First-principles data

ωB97M-V//ωB97X-D3(BJ) predicts that gaseous GeCl(NH2)3 (name: triaminochlorogermane) has a Ge 4p character of the excess-electron orbital in the relaxed anion of 28 %, a Ge 4s character of the excess-electron orbital in the relaxed anion of 23 %, a N 2p character of the excess-electron orbital in the relaxed anion of 21 %, a Cl 3p character of the excess-electron orbital in the relaxed anion of 17 %, a H 1s character of the excess-electron orbital in the relaxed anion of 4 % and an excess-electron orbital weight outside the occupied free-atom shells (relaxed anion) of 5 %.

r2SCAN+rVV10//rev-vdW-DF2 predicts that *CHNH → *HCN + *H on the Al/Rh-terminated RhAl(110) facet (remark: the same calculation in rev-vdW-DF2 missed its lab check; further bonds break past the saddle) has an activation energy from the adsorbed reactant of 1.63 eV.

r2SCAN+rVV10 predicts that (La, Nb) co-doped monoclinic ZrO2 (P21/c) with 6.25% La and 6.25% Nb on the cation sites (epitaxially strained to the (001) plane of the polar phase at -2% biaxial strain, in its own lowest-energy orientation, single Zr28La2Nb2O64 SQS) (remark: not checked against measurements) has a mean static dielectric constant at fixed strain of 21.3, a static relative permittivity perpendicular to the film plane, strain held fixed, long axis along the normal and twofold axis lying in the plane of 17.2, an average high-frequency dielectric constant ε∞ of 4.94, a minimum principal value of the static relative permittivity tensor at fixed strain of 17.0, a middle eigenvalue of the static dielectric tensor at fixed strain of 22.1 and a largest eigenvalue of the static dielectric tensor at fixed strain of 24.8.

r2SCAN predicts that substitutional Ni on Mo sites at the (112)[1-10] symmetric tilt grain boundary of C11b-MoSi2 (substitutional at the most compressed Mo site, one solute per 0.82 nm²) (remark: not checked against measurements) has an E_seg relative to a substitutional site in bulk MoSi2 (negative if bound) of -0.74 eV.

DD-PBE0 on HSE06 geometries predicts that boron on the silicon site in α-quartz SiO2 (charge +1, spin 1, about C2 symmetry, nucleus: O with 2 Si at 1.59 to 1.63 Å, 2.61 Å from the atom with the most spin, mean of 2 alike) (remark: a lower, rearranged state exists; HSE06, which gave the structure, may spread the hole too far) has an a_iso(¹⁷O) of -2.87 MHz, an anisotropic ¹⁷O hyperfine coupling constant b (A∥ = a + 2b) of -3.60 MHz, an oxygen-17 quadrupole coupling constant (QCC) of -5.74 MHz and a N↑ − N↓ in the atom's Voronoi cell of 0.036 electrons.

RPBE//r2SCAN+rVV10 gives the reaction Mg* + Hhfac(g) → Mg(hfac)* + H* (on O) at a top Mg atom (originally bonded to 5 O) on pristine MgO(100) surface (simulation cell with a 1.41 nm² cross-section parallel to the surface) (remark: not checked against measurements) a ligand-uptake reaction energy of -0.18 eV.

HSE06 predicts that the O-site Cl dopant in low-density a-InGaZnO4 (4.75 g/cc) (at the oxygen position bound to zinc at 1.95, 2.00 and 2.05 Å and to indium at 2.06 Å before defect formation) (remark: a learned potential made the glass; not checked against measurements; one site in one model; includes a lasting rearrangement of the glass) has an E_CBM - E(1+/1-) of -0.14 eV.

r2SCAN+SOC + Boltzmann transport with a constant relaxation time predicts that RhB in P63/mmc (r2SCAN lattice parameters and atomic positions) (remark: the same calculation in r2SCAN missed its lab check on Hall coefficients for a constant mean free path; a component's sign depends on the scattering that is assumed) has a 295 K ordinary Hall coeff. (low field, B along a, − for electrons, + for holes) of 3.08 ×10⁻¹⁰ m³/C, a normal Hall coefficient at 295 K in a weak magnetic field parallel to c (negative for n-type conduction) of 0.635 ×10⁻¹⁰ m³/C and an orientationally averaged weak-field ordinary Hall coefficient at 295 K of 2.27 ×10⁻¹⁰ m³/C.

scalar-relativistic LDA gives an isolated pair of neutral Mg and Ti atoms (lowest electronic state found, classical scattering by the repulsive part of the potential, by centre-of-mass energy) (remark: not checked against measurements) a diffusion cross-section Q⁽¹⁾ at E = 100 eV of 3.04 Å², a diffusion cross-section Q⁽¹⁾ at E = 300 eV of 1.61 Å², a diffusion cross-section Q⁽¹⁾ at E = 1000 eV of 0.721 Å² and a diffusion cross-section Q⁽¹⁾ at E = 3000 eV of 0.319 Å².

rev-vdW-DF2 gives the CH2CCH2* + O* → CH2CCH* + OH* step on the (0001) surface of Ru a stretched C-H bond length in the TS geometry (bond breaking) of 1.54 Å, a d(H–O) at the transition state for the incipient bond of 1.28 Å, a modulus of the imaginary harmonic frequency of the transition structure on a rigid slab of 1581 cm⁻¹, a Bader charge on the adsorbate in the transition state (net) of -1.21 e and a ZPE correction to Ea,fwd of -0.13 eV.

r2SCAN on r2SCAN+rVV10 geometries gives reacted hexafluoroacetylacetone (enol) (split into C5HF6O2 (on Hf) and H (on O)) on amorphous HfO2 with 6.7 OH per nm² (coverage 0.84 per nm²) (remark: one small patch, and a learned potential made the glass; other products may be lower) an adsorption-induced vacuum level shift ΔE_vac (relative to the surface without adsorbate) of 0.35 eV.

r2SCAN with a full core hole gives an O atom (neighbours Ga at 1.82 Å (which has 4 O), Zn at 1.88 Å (4 O), In at 2.21 Å (6 O)) in amorphous In-Ga-Zn-O (In:Ga:Zn = 1:1:4) (quenched, defect-free, sample ID 2, 1 eV broadening applied, energy calibrant: measured ZnO peak) (remark: such values missed their lab check; a learned potential made the glass) a leading-edge position of the O K-edge XAS at σ_abs = 0.25 Mb of 532.27 eV, an O K-edge XAS centroid (528–548 eV) of 538.32 eV, an oxygen K-edge absorption peak energy (1st of 2 peaks) of 534.5 eV and an E_peak (O K-edge XAS, 2nd of 2 peaks) of 544.1 eV.